Computed values

1. Ga$_{4}$SnSb$_{2}$Se (space group I$\bar{4}$2m, #121): the study of doping limits (r²SCAN, against HSE06's band edges) n-type doping limit below the conduction band minimum 0.318 eV, Fermi-level limit for hole doping, measured upward from the top of the valence band 0.15 eV
2. Hg2ZnTe2S (space group Cmc21): the study of doping limits (r²SCAN+rVV10, against HSE06's band edges) n-type doping limit below the conduction band minimum -0.28 eV
3. AgBi$_{5}$S$_{8}$ (space group F$\bar{4}$3m, #216): the study of doping limits (r²SCAN+rVV10, against HSE06's band edges) n-type doping limit below the conduction band minimum 1.19 eV
4. Tl$_{2}$Sn$_{2}$S$_{5}$ (space group C2/c, #15): the study of doping limits (r²SCAN+rVV10, against HSE06's band edges) n-type doping limit below the conduction band minimum 0.20 eV, Fermi-level limit for hole doping, measured upward from the top of the valence band 0.31 eV, higher of the two doping limits, each measured into the gap from its band edge 0.31 eV
5. Ba2Si5N8 (space group Pmn21): the study of doping limits (r²SCAN+rVV10, against HSE06's band edges) n-type doping limit below the conduction band minimum 0.58 eV, Fermi-level limit for hole doping, measured upward from the top of the valence band 0.04 eV
6. Cu$_{2}$ZrSe$_{3}$ (space group C2/m, #12): the study of doping limits (r²SCAN+rVV10, against HSE06's band edges) n-type doping limit below the conduction band minimum 0.36 eV, Fermi-level limit for hole doping, measured upward from the top of the valence band 0.01 eV, higher of the two doping limits, each measured into the gap from its band edge 0.36 eV
7. 10H-SiC (space group P3m1): the study of doping limits (r²SCAN, against HSE06's band edges) n-type doping limit below the conduction band minimum -1.47 eV
8. Cu2CdSiTeS3 (space group Cm): the study of doping limits (r²SCAN, against HSE06's band edges) n-type doping limit below the conduction band minimum 0.81 eV, Fermi-level limit for hole doping, measured upward from the top of the valence band -0.07 eV, higher of the two doping limits, each measured into the gap from its band edge 0.81 eV
9. orthorhombic SnWO$_{4}$: the study of doping limits (r²SCAN, against HSE06's band edges) n-type doping limit below the conduction band minimum 0.42 eV, Fermi-level limit for hole doping, measured upward from the top of the valence band 0.83 eV, doping limit (lesser of n-type and p-type) 0.42 eV
10. YAlN2 (space group Pna21): the study of doping limits (r²SCAN, against HSE06's band edges) n-type doping limit below the conduction band minimum -0.31 eV, Fermi-level limit for hole doping, measured upward from the top of the valence band 0.30 eV
11. MgP$_{2}$N$_{4}$ (space group I$\bar{4}$, #82): the study of doping limits (r²SCAN+rVV10, against HSE06's band edges) n-type doping limit below the conduction band minimum 1.42 eV, Fermi-level limit for hole doping, measured upward from the top of the valence band 2.15 eV
12. Cu4ZnGe2S7 (space group Cc): the study of doping limits (r²SCAN, against HSE06's band edges) n-type doping limit below the conduction band minimum 0.98 eV, Fermi-level limit for hole doping, measured upward from the top of the valence band 0.31 eV, higher of the two doping limits, each measured into the gap from its band edge 0.98 eV
13. MgCN$_{2}$ (space group R$\bar{3}$m, #166): the study of doping limits (r²SCAN, against HSE06's band edges) n-type doping limit below the conduction band minimum 0.84 eV, Fermi-level limit for hole doping, measured upward from the top of the valence band 1.18 eV
14. Zn$_{3}$In$_{2}$O$_{6}$ (space group P1, #1): the study of doping limits (r²SCAN, against HSE06's band edges) n-type doping limit below the conduction band minimum -0.41 eV, Fermi-level limit for hole doping, measured upward from the top of the valence band 1.89 eV
15. MgZn$_{2}$Se$_{3}$ (space group Cc, #9): the study of doping limits (r²SCAN, against HSE06's band edges) n-type doping limit below the conduction band minimum -0.11 eV, Fermi-level limit for hole doping, measured upward from the top of the valence band -0.15 eV, higher of the two doping limits, each measured into the gap from its band edge -0.11 eV
16. CaSn$_{4}$Te$_{5}$ (space group I4/mmm, #139): the study of doping limits (r²SCAN, against HSE06's band edges) n-type doping limit below the conduction band minimum 0.49 eV, Fermi-level limit for hole doping, measured upward from the top of the valence band -0.71 eV
17. orthorhombic MgGeN$_{2}$: the study of doping limits (r²SCAN, against HSE06's band edges) n-type doping limit below the conduction band minimum 0.73 eV, Fermi-level limit for hole doping, measured upward from the top of the valence band 1.15 eV, higher of the two doping limits, each measured into the gap from its band edge 1.15 eV
18. Cu$_{2}$CdSnTe$_{2}$Se$_{2}$ (space group Fmm2, #42): the study of doping limits (r²SCAN+rVV10, against HSE06's band edges) n-type doping limit below the conduction band minimum 0.125 eV, Fermi-level limit for hole doping, measured upward from the top of the valence band -0.10 eV
19. monoclinic double perovskite Sr$_{2}$CaMoO$_{6}$: the study of doping limits (r²SCAN, against HSE06's band edges) n-type doping limit below the conduction band minimum -0.57 eV, Fermi-level limit for hole doping, measured upward from the top of the valence band 1.72 eV
20. Mg$_{3}$Al$_{14}$O$_{24}$ (space group Cm, #8): the study of doping limits (r²SCAN, against HSE06's band edges) n-type doping limit below the conduction band minimum 1.40 eV, Fermi-level limit for hole doping, measured upward from the top of the valence band 2.47 eV
21. Zn$_{4}$Ta$_{2}$O$_{9}$ (space group P$\bar{3}$c1, #165): the study of doping limits (r²SCAN, against HSE06's band edges) n-type doping limit below the conduction band minimum 0.96 eV, Fermi-level limit for hole doping, measured upward from the top of the valence band 1.66 eV
22. BiInSe (space group Pnma): the study of doping limits (r²SCAN, against HSE06's band edges) n-type doping limit below the conduction band minimum -0.54 eV
23. AgZnGaTe$_{3}$ (space group Cm, #8): the study of doping limits (r²SCAN, against HSE06's band edges) n-type doping limit below the conduction band minimum 0.33 eV, Fermi-level limit for hole doping, measured upward from the top of the valence band -0.21 eV, higher of the two doping limits, each measured into the gap from its band edge 0.33 eV
24. HgZnS$_{2}$ (space group R3m, #160): the study of doping limits (r²SCAN, against HSE06's band edges) n-type doping limit below the conduction band minimum -0.14 eV, Fermi-level limit for hole doping, measured upward from the top of the valence band -0.07 eV